With scalar-relativistic r2SCAN, we obtain for a pair of neutral As and Bi atoms in vacuum (lowest-energy electronic solution found, vs. two non-interacting atoms) (remark: not checked against measurements; lacks spin-orbit coupling, which matters here) an interaction energy (1.1 Å apart) of 150.3 eV, an interaction energy (1.2 Å apart) of 96.75 eV, an interaction energy (1.3 Å apart) of 62.82 eV, an interaction energy (1.4 Å apart) of 40.68 eV, an interaction energy (1.5 Å apart) of 25.90 eV and an interaction energy (1.6 Å apart) of 15.89 eV. Calculations on an isolated pair of neutral Be and Sc atoms (lowest electronic state found, relative to the separate atoms) with scalar-relativistic ωB97M-V (remark: not checked against measurements) yield an interaction energy (0.3 Å apart) of 865.5 eV, an interaction energy (0.35 Å apart) of 598.4 eV, an interaction energy (0.4 Å apart) of 428.4 eV, an interaction energy (0.45 Å apart) of 317.5 eV, an interaction energy (0.5 Å apart) of 243.0 eV and an interaction energy (0.6 Å apart) of 151.4 eV. Calculations on a pair of neutral Y and Mo atoms in vacuum (lowest-energy electronic solution found, vs. two non-interacting atoms) with scalar-relativistic CCSD(T) (remark: not checked against measurements) yield an interaction energy (0.5 Å apart) of 2425.8 eV, an interaction energy (0.6 Å apart) of 1343.5 eV, an interaction energy (0.7 Å apart) of 807.7 eV, an interaction energy (0.8 Å apart) of 501.8 eV, an interaction energy (0.9 Å apart) of 311.7 eV and an interaction energy (1 Å apart) of 193.9 eV. Calculations on an isolated pair of neutral K and Te atoms (lowest electronic state found, relative to the separate atoms) with scalar-relativistic ωB97M-V (remark: not checked against measurements) yield an interaction energy (1.2 Å apart) of 84.78 eV, an interaction energy (1.3 Å apart) of 58.09 eV, an interaction energy (1.4 Å apart) of 39.80 eV, an interaction energy (1.5 Å apart) of 27.49 eV, an interaction energy (1.6 Å apart) of 19.18 eV and an interaction energy (1.8 Å apart) of 9.257 eV. Calculations on a pair of neutral Cl and Zr atoms in vacuum (lowest-energy electronic solution found, vs. two non-interacting atoms) with scalar-relativistic PBE0 (remark: not checked against measurements) yield an interaction energy (0.6 Å apart) of 727.3 eV, an interaction energy (0.7 Å apart) of 453.6 eV, an interaction energy (0.8 Å apart) of 292.7 eV, an interaction energy (0.9 Å apart) of 189.3 eV, an interaction energy (1 Å apart) of 122.2 eV and an interaction energy (1.1 Å apart) of 79.32 eV. With scalar-relativistic CCSD(T), we obtain for a pair of neutral Mg and Se atoms in vacuum (lowest-energy electronic solution found, vs. two non-interacting atoms) (remark: not checked against measurements) an interaction energy (0.5 Å apart) of 831.5 eV, an interaction energy (0.6 Å apart) of 486.3 eV, an interaction energy (0.7 Å apart) of 282.8 eV, an interaction energy (0.8 Å apart) of 168.3 eV, an interaction energy (0.9 Å apart) of 104.6 eV and an interaction energy (1 Å apart) of 67.92 eV. Calculations on a pair of neutral Na and Sb atoms in vacuum (lowest-energy electronic solution found, vs. two non-interacting atoms) with scalar-relativistic CCSD(T) (remark: not checked against measurements) yield an interaction energy (1.1 Å apart) of 62.83 eV, an interaction energy (1.2 Å apart) of 41.24 eV, an interaction energy (1.3 Å apart) of 27.84 eV, an interaction energy (1.4 Å apart) of 19.31 eV, an interaction energy (1.5 Å apart) of 13.71 eV and an interaction energy (1.6 Å apart) of 9.912 eV. Calculations on an isolated pair of neutral Mg and Hg atoms (lowest electronic state found, relative to the separate atoms) with scalar-relativistic ωB97M-V (remark: not checked against measurements) yield an interaction energy (2 Å apart) of 3.135 eV, an interaction energy (2.2 Å apart) of 1.599 eV, an interaction energy (2.4 Å apart) of 0.800 eV, an interaction energy (2.6 Å apart) of 0.381 eV, an interaction energy (2.8 Å apart) of 0.161 eV and an interaction energy (3 Å apart) of 0.047 eV. With scalar-relativistic r2SCAN, we obtain for a pair of neutral He and Pt atoms in vacuum (lowest-energy electronic solution found, vs. two non-interacting atoms) (remark: not checked against measurements; lacks spin-orbit coupling, which matters here) an interaction energy (0.6 Å apart) of 140.7 eV, an interaction energy (0.7 Å apart) of 80.24 eV, an interaction energy (0.8 Å apart) of 46.61 eV, an interaction energy (0.9 Å apart) of 27.11 eV, an interaction energy (1 Å apart) of 15.59 eV and an interaction energy (1.1 Å apart) of 8.813 eV. Calculations on an isolated pair of neutral Mo and Tc atoms (lowest electronic state found, relative to the separate atoms) with scalar-relativistic MP2 (remark: not checked against measurements) yield an interaction energy (0.45 Å apart) of 3622.8 eV, an interaction energy (0.5 Å apart) of 2615.5 eV, an interaction energy (0.6 Å apart) of 1477.6 eV, an interaction energy (0.7 Å apart) of 879.5 eV, an interaction energy (0.9 Å apart) of 302.6 eV and an interaction energy (1 Å apart) of 176.0 eV. Calculations on an isolated pair of neutral Ne and Ge atoms (lowest electronic state found, relative to the separate atoms) with scalar-relativistic r2SCAN (remark: not checked against measurements) yield an interaction energy (0.45 Å apart) of 875.7 eV, an interaction energy (0.5 Å apart) of 644.6 eV, an interaction energy (0.6 Å apart) of 372.8 eV, an interaction energy (0.7 Å apart) of 228.8 eV, an interaction energy (0.8 Å apart) of 137.8 eV and an interaction energy (0.9 Å apart) of 82.00 eV. Calculations on a pair of neutral Sb and Cs atoms in vacuum (lowest-energy electronic solution found, vs. two non-interacting atoms) with scalar-relativistic LDA (remark: not checked against measurements) yield an interaction energy (1.4 Å apart) of 70.41 eV, an interaction energy (1.5 Å apart) of 49.16 eV, an interaction energy (1.6 Å apart) of 34.10 eV, an interaction energy (1.8 Å apart) of 15.88 eV, an interaction energy (2 Å apart) of 6.885 eV and an interaction energy (2.2 Å apart) of 2.564 eV. Calculations on a pair of neutral F and Nb atoms in vacuum (lowest-energy electronic solution found, vs. two non-interacting atoms) with scalar-relativistic PBE0 (remark: not checked against measurements) yield an interaction energy (1.1 Å apart) of 25.38 eV, an interaction energy (1.2 Å apart) of 13.12 eV, an interaction energy (1.3 Å apart) of 5.317 eV, an interaction energy (1.4 Å apart) of 0.467 eV, an interaction energy (1.5 Å apart) of -2.403 eV and an interaction energy (1.6 Å apart) of -4.211 eV. Calculations on an isolated pair of neutral S and Au atoms (lowest electronic state found, relative to the separate atoms) with scalar-relativistic r2SCAN (remark: not checked against measurements) yield an interaction energy (1.3 Å apart) of 31.08 eV, an interaction energy (1.4 Å apart) of 18.31 eV, an interaction energy (1.5 Å apart) of 9.999 eV, an interaction energy (1.6 Å apart) of 4.636 eV, an interaction energy (1.8 Å apart) of -0.837 eV and an interaction energy (2 Å apart) of -2.664 eV. With scalar-relativistic CCSD(T), we obtain for a pair of neutral Kr and Pt atoms in vacuum (lowest-energy electronic solution found, vs. two non-interacting atoms) (remark: not checked against measurements; lacks spin-orbit coupling, which matters here) an interaction energy (1.8 Å apart) of 4.871 eV, an interaction energy (2 Å apart) of 1.243 eV, an interaction energy (2.2 Å apart) of 0.040 eV, an interaction energy (2.4 Å apart) of -0.214 eV and an interaction energy (2.6 Å apart) of -0.148 eV. With scalar-relativistic r2SCAN, we obtain for a pair of neutral B and Xe atoms in vacuum (lowest-energy electronic solution found, vs. two non-interacting atoms) (remark: not checked against measurements) an interaction energy (1.6 Å apart) of 6.451 eV, an interaction energy (1.8 Å apart) of 3.157 eV, an interaction energy (2 Å apart) of 1.504 eV, an interaction energy (2.2 Å apart) of 0.695 eV, an interaction energy (2.4 Å apart) of 0.292 eV and an interaction energy (2.6 Å apart) of 0.096 eV. Calculations on a pair of neutral Zr and Pd atoms in vacuum (lowest-energy electronic solution found, vs. two non-interacting atoms) with scalar-relativistic r2SCAN (remark: not checked against measurements; r2SCAN's free Zr atom has a configuration that isn't the lowest in CCSD(T)) yield an interaction energy (1.6 Å apart) of 7.212 eV, an interaction energy (1.8 Å apart) of 0.094 eV, an interaction energy (2 Å apart) of -2.491 eV and an interaction energy (2.2 Å apart) of -3.225 eV. Calculations on an isolated pair of neutral B atoms (lowest electronic state found, relative to the separate atoms) with scalar-relativistic LDA (remark: not checked against measurements) yield an interaction energy (1.2 Å apart) of -1.155 eV and an interaction energy (1.3 Å apart) of -2.840 eV. With scalar-relativistic Hartree-Fock, we obtain for an isolated pair of neutral I and W atoms (lowest electronic state found, relative to the separate atoms) (remark: not checked against measurements) an interaction energy (0.4 Å apart) of 8457.2 eV, an interaction energy (0.45 Å apart) of 5852.2 eV, an interaction energy (0.5 Å apart) of 4186.8 eV, an interaction energy (0.6 Å apart) of 2305.1 eV, an interaction energy (0.7 Å apart) of 1327.2 eV and an interaction energy (0.8 Å apart) of 790.9 eV. Calculations on a pair of neutral V and Ge atoms in vacuum (lowest-energy electronic solution found, vs. two non-interacting atoms) with scalar-relativistic r2SCAN (remark: not checked against measurements) yield an interaction energy (0.6 Å apart) of 667.9 eV, an interaction energy (0.7 Å apart) of 396.7 eV and an interaction energy (0.8 Å apart) of 249.3 eV. With scalar-relativistic LDA, we obtain for a pair of neutral Ca and Au atoms in vacuum (lowest-energy electronic solution found, vs. two non-interacting atoms) (remark: not checked against measurements) an interaction energy (2.2 Å apart) of -2.644 eV. With scalar-relativistic MP2, we obtain for a pair of neutral Si and Zn atoms in vacuum (lowest-energy electronic solution found, vs. two non-interacting atoms) (remark: not checked against measurements) an interaction energy (1.1 Å apart) of 39.89 eV, an interaction energy (1.2 Å apart) of 26.41 eV, an interaction energy (1.3 Å apart) of 17.54 eV, an interaction energy (1.4 Å apart) of 11.46 eV, an interaction energy (1.5 Å apart) of 7.289 eV and an interaction energy (1.6 Å apart) of 4.412 eV. With scalar-relativistic ωB97M-V, we obtain for a pair of neutral N and Pb atoms in vacuum (lowest-energy electronic solution found, vs. two non-interacting atoms) (remark: not checked against measurements; lacks spin-orbit coupling, which matters here) an interaction energy (1.4 Å apart) of 7.773 eV, an interaction energy (1.5 Å apart) of 3.286 eV, an interaction energy (1.6 Å apart) of 0.590 eV, an interaction energy (1.8 Å apart) of -1.681 eV and an interaction energy (2 Å apart) of -2.126 eV. Calculations on a pair of neutral Ar and Cd atoms in vacuum (lowest-energy electronic solution found, vs. two non-interacting atoms) with scalar-relativistic CCSD(T) (remark: not checked against measurements) yield an interaction energy (0.3 Å apart) of 6071.8 eV, an interaction energy (0.35 Å apart) of 4146.1 eV, an interaction energy (0.4 Å apart) of 2900.8 eV, an interaction energy (0.5 Å apart) of 1561.3 eV, an interaction energy (0.6 Å apart) of 919.2 eV and an interaction energy (0.7 Å apart) of 545.9 eV.